Computed values

(0001) surface of β-Si3N4 covered with OH (6.0 nm⁻²) and NH (6.0 nm⁻²), reaction O-H* + WF6 → O-WF5* + HF (first ligand exchange), lateral cell size 1.50 nm² / r²SCAN+rVV10 (remark: charges from the smooth valence density) / Bader charge of the reacting H atom at the transition state: 0.70 e / Bader charge of the reacting W atom at the transition state: 3.37 e / Bader charge of the reacting F atom at the transition state: -0.74 e
Al3Sc (Pm-3m), randomly distributed substitutional Mg on Al sites, 16% of Al sites, equivalent to 12.0 per 100 total lattice sites, no thermal vibrations, isotropic average / LDA + Kubo-Greenwood on PBEsol geometries / residual resistivity: 21.8 μΩ cm / residual resistivity per defect concentration: 1.8 μΩ cm per % of sites
InAl3As4 (P-43m), substitutional Co on the Al site (Co_Al), atomically ordered alloy, each species in equilibrium with its pure elemental phase / HSE06 (remark: a hybrid suits this metal reservoir poorly; not checked against measurements) / formation energy with Fermi level in mid gap: 0.93 eV / most stable charge with Fermi level in mid gap: -1 e / formation energy with Fermi level at valence band top (charge +1): 1.73 eV / formation energy with Fermi level at valence band top (charge 0): 1.74 eV / formation energy with Fermi level at valence band top (charge -1): 2.00 eV
CaF2 (Fm-3m), interstitial Pd / r²SCAN with HSE06 band edges (remark: a lower state may be missing; less sure for a partly filled d or f shell; the host's gap may be too narrow) / transition level above valence band (+1/0): 5.13 eV / transition level below conduction band (+1/0): 4.31 eV / transition level above valence band (0/-2): 7.70 eV / transition level below conduction band (0/-2): 1.74 eV
bare W(110) slab, F atom (in F4W; bonded to W, and to W of the surface; F-W 1.98 Å, F-surface W 2.27 Å; one of 2 alike) of the adsorbed product of the step WF5* → WF4* + F* (earlier: WF6 dissociates at its bond to F), surface concentration Γ = 0.88 nm⁻² / RPBE ΔSCF on r²SCAN+rVV10 geometries (remark: not checked against measurements; the product may have lower forms) / core-level F 1s binding-energy shift (relative to F bonded to W in gaseous WF6, after adding the adsorbate-free surface's work function): -3.59 eV
aqueous [Hg(C2H7NO)(OH)]⁺, T-shaped, singlet, ligand bound by 1 alcohol OH and 1 amine N, protonated at coordinated alcohol O; ligand, in any protonation state: ethanolamine / ωB97M-V/SMD//B3LYP-D4 with 12 explicit outer waters / total intrinsic atomic orbital charge on the outer waters: -0.02 e
interstitial H atom close to the interface of amorphous Al2O3 with single-layer WSe2, 0.4 Å into the monolayer WSe2 from interface 2, bonded to 1 O at charge +1, bonded to 1 Al at charge -1, Fermi level at the VBM of monolayer WSe2, against H2 molecules / r²SCAN+rVV10 (remark: one site in one model; its depth differs with its charge; not checked against measurements) / formation energy (charge -1): 2.19 eV
reaction Cu(cyclo[CCHCHCHCH])(P(CH3)3)* → Cu(P(CH3)3)* + cyclo[CCHCHCHCH]* on Al/Cu-terminated η2-CuAl(001) (axes b < c < a) / rev-vdW-DF2 (remark: this method puts whole depositions too far uphill) / reaction energy (each species adsorbed separately): -0.25 eV
B1 MgO, Li-Li pair (Li_Mg–Li_Mg), charge 0, spin 1, about D2h symmetry, nucleus: Mg with 6 O at 2.07 to 2.12 Å, 2.12 Å from the atom with the most spin, mean of 4 alike / r²SCAN on HSE06 geometries (remark: HSE06, which gave the structure, may spread the hole too far; the isotropic part lacks core polarization) / isotropic ²⁵Mg hyperfine coupling a: 1.20 MHz / axial ²⁵Mg hyperfine coupling b (A∥ = a + 2b): -0.06 MHz
amorphous In-Ga-Zn oxide (In:Ga:Zn = 2:1:3), O atom (neighbours Zn at 2.08 Å (which has 4 O), In at 2.11 Å (4 O), In at 2.11 Å (5 O), In at 2.35 Å (6 O); 1.98 Å from the defect) at an O vacancy (charge +2; the missing O was bonded to 2 In and 2 Zn; nearest metals Zn at 2.1 Å, In at 2.3 Å, In at 2.3 Å, Zn at 2.4 Å and Zn at 3.5 Å) / LAK ΔSCF on r²SCAN geometries (remark: not checked against measurements; a learned potential made the glass; without the cell's charged background, about 0.2 eV higher per unit of positive charge) / core-level O 1s binding-energy shift (relative to its element's mean in the defect-free film): -0.04 eV
alpha-Al2O3 (R-3c), Ge on Al's site next to Zr on Al's site, charge +1, spin 1/2, about C3 symmetry / PBEsol on HSE06 geometries (remark: this charge is never the stable one) / net spin on all the Al atoms: 0.02 electrons / net spin on all the Ge atoms: 0.34 electrons / net spin on all the O atoms: 0.58 electrons / net spin on all the Zr atoms: 0.06 electrons
decomposition of AlCl3* to AlCl2* + Cl* over aluminum-terminated Al3Ti(110) with preadsorbed bromine (8.6 atoms/nm²), 1.4 nm² surface supercell / RPBE//rev-vdW-DF2 (remark: the layer has a lower arrangement that the search missed; the surface itself rearranges; the layer rearranges into a higher form than its reference, and a lower one may exist; may include a further rebuilding of the surface; only an estimate, as no saddle converged; it binds differently on the clean surface) / energy of the transition state less that on the clean surface, both relative to the gas: 2.39 eV
H migration (inward) at ZrSi2(021) (Si termination), axes c < a < b, 1.6 H atoms/nm², from its most stable site on the surface to that up to 2.58 Å deep, no tunneling / BEEF-vdW + harmonic transition-state theory on rescaled rev-vdW-DF2 geometries and vibrations (remark: not checked against measurements) / log10 of the rate constant in s⁻¹ (200 °C): 2.9 / log10 of the rate constant in s⁻¹ (300 °C): 4.7 / log10 of the rate constant in s⁻¹ (400 °C): 5.9
amorphous mixed oxide of indium, gallium and zinc in the atomic proportions 3:2:1, O atom (bonded to 2 In and 1 Ga at 1.80 to 2.16 Å), quenched, defect-free, sample ID 6 / LAK on r²SCAN geometries (remark: such values missed their lab check; a learned potential made the glass) / quadrupole coupling C_Q of ¹⁷O: 4.68 MHz
A-type La2O3, substitutional Ni on the La site (Ni_La), charge +1, spin 2, about Cs symmetry, nucleus: Ni with 4 O at 1.86 to 1.93 Å, part of the defect and with the most spin / r²SCAN on HSE06 geometries (remark: not checked against measurements; a lower, rearranged state exists) / quadrupole coupling eQVzz/h of ⁶¹Ni: -29.6 MHz
hydroxylated wz-ZnO(0001) (5.6 μ-OH nm⁻²), Cl atom (bonded to B) of intact adsorbed BCl3, surface concentration Γ = 0.92 nm⁻² / HSE06 ΔSCF on r²SCAN+rVV10 geometries (remark: not checked against measurements; the slab has an unscreened polarization field; at best metastable, as a reacted form is lower; a bond of the surface opens) / core-level Cl 2p3/2 binding-energy shift (relative to Cl bonded to B in gaseous BCl3): -4.82 eV
wurtzite AlN, substitutional Zn on the Al site (Zn_Al), charge 0, spin 1/2, about C3v symmetry, nucleus: Al with 4 N at 1.89 to 1.90 Å, 2.89 Å from the atom with the most spin / PBEsol on HSE06 geometries / quadrupole coupling eQVzz/h of ²⁷Al: 1.53 MHz / net spin on the atom (in its Voronoi cell): -0.001 electrons
the intermediate in the aqueous oxidation of the Si-Ge bond of SiH3-GeH3 (a cluster model of SiGe) by H2O2 with F⁻, 3 further explicit waters, etchant at 1 mol/L, its parts already together, multistep oxidation; at this point: adduct / ωB97M-V/SMD//B3LYP-D4 / Si-Ge Wiberg bond order (bond to the leaving group): 0.77 / intrinsic atomic orbital charge on the central Si: 0.67 e / intrinsic atomic orbital charge on the leaving Ge: 0.02 e / Si-O Wiberg bond order (new bond): 0.36
amorphous-phase Ga2O3, Ga atom (bonded to 6 O at 1.90 to 2.26 Å), quenched, defect-free, sample ID 6 / LAK on r²SCAN geometries (remark: such values missed their lab check; a learned potential made the glass) / quadrupole coupling C_Q of ⁷¹Ga: -16.3 MHz
rhombohedral perovskite LaAlO3, substitutional Pd on the La site (Pd_La) / r²SCAN with HSE06 band edges (remark: less sure for a partly filled d or f shell; r2SCAN misplaces the host's 4f levels; the host's gap may be too narrow) / transition level above valence band (-2/-3): 3.91 eV / transition level below conduction band (-2/-3): 1.41 eV
InP (F-43m), ordered substitutional alloy with Al occupying 1/8 of the In sites, In7AlP8 (F-43m), uncharged cell, pure shear stress on (111) along [11-2], other stresses zero / RPBE / true shear stress (at 1.4% shear strain): 0.35 GPa / true shear stress (at 3.5% shear strain): 0.86 GPa / true shear stress (at 7% shear strain): 1.61 GPa / true shear stress (at 10.5% shear strain): 2.27 GPa / true shear stress (at 14% shear strain): 2.83 GPa / true shear stress (at 17.5% shear strain): 3.30 GPa
M-phase (P21/c) ZrO2 (-111) film with 6 layers of metal ions and vacuum on both sides, Nd-doped in the top cation layer, 2 Nd on Zr sites and 1 oxygen vacancy per 44 Å², unpassivated / LDA on r²SCAN+rVV10 geometries (remark: the same calculation in r2SCAN+rVV10 missed its lab check) / segregation energy from the film's middle (negative if favorable): -1.172 eV per Nd
GaAs(110) with one OH on each top Ga and one H on each top As, with adsorbed CO, coverage 0.74 per nm², reacted: CHO2 (with OH from the surface, on Ga) / HSE06-D3//r²SCAN+rVV10 (remark: not checked against measurements; the surface is metastable, as it has a lower form; other products may be lower) / reactive adsorption energy from the gas (negative if exothermic): -1.12 eV
Zr (P63/mmc), B migration by the interstitial mechanism, in the fastest direction, within the (001) plane / r²SCAN+rVV10 + harmonic transition-state theory on rescaled r²SCAN geometries and vibrations (remark: the same calculation in r2SCAN missed its lab check on diffusivities) / log10 of the diffusivity in m²/s (100 °C): -26.2 / log10 of the diffusivity in m²/s (400 °C): -17.0 / log10 of the diffusivity in m²/s (800 °C): -12.8 / activation energy of diffusion (Arrhenius slope at 400 °C): 1.53 eV / log10 of the diffusion prefactor D0 in m²/s (400 °C): -5.6